Simulation summary

[PBEsol+D3(BJ)] PF3 (space group No. 40), at 1.5 GPa: volume = 13 Å³/atom
[GW (G0W0 from r²SCAN)] barium calcium cadmium phosphide BaCaCdP2 (space group No. 36): calculated smallest direct gap = 1.782 eV